GeSb2S4, isolated sheet, two layers, parallel, S over Ge
functional: DFT (LDA)
remark: doubtful
electron work function: 6.00 eV

In2GaSe4, sheet, two layers, turned 180°, Se over In
functional: DFT (LDA)
remark: doubtful
electron work function: 4.49 eV

C, isolated sheet, two layers, parallel, C over a hollow
functional: DFT (PBEsol)
remark: doubtful
electron work function: 4.33 eV

Pt3Se4Te2, isolated sheet
functional: PBE+D3(BJ)
remark: doubtful
electron work function: 5.09 eV

NbS2, isolated sheet
functional: DFT (LDA)
electron work function: 6.29 eV

VTe2, sheet
functional: DFT (LDA)
electron work function: 5.27 eV

TaSSe, isolated sheet, two layers, parallel, Se over S
functional: DFT (r2SCAN)
remark: doubtful
electron work function: 5.87 eV

SnSeTe, isolated sheet, two layers, parallel, Te over Te
functional: PBE+D3(BJ)
remark: doubtful
electron work function: 5.34 eV

FeBr2, isolated sheet, two layers, turned 180°, Br over Br
functional: rev-vdW-DF2
electron work function: 5.42 eV

HgGeSe2, isolated sheet, two layers, turned 180°, Se over a hollow
functional: DFT (LDA)
remark: doubtful
electron work function: 5.82 eV

B2CTe, sheet
functional: DFT (LDA)
remark: doubtful
electron work function: 3.22 eV

TaSe2, isolated sheet, two layers, turned 180°, Se over a hollow
functional: DFT (LDA)
electron work function: 5.69 eV

InPN2, isolated sheet, two layers, parallel, N over In
functional: PBE+D3(BJ)
remark: doubtful
electron work function: 4.16 eV

InAlO3, isolated sheet, two layers, turned 180°, O over Al
functional: PBE+D3(BJ)
remark: doubtful
electron work function: 7.91 eV

GeSe2, sheet, two layers, parallel, Se over a deeper Se
functional: PBE+D3(BJ)
electron work function: 5.53 eV

GeSb2Se4, isolated sheet, two layers, turned 180°, Se over Se
functional: hybrid DFT (HSE06)
remark: doubtful: the step to a band edge, which was taken from another method's bands, may not hold here
electron work function: 5.91 eV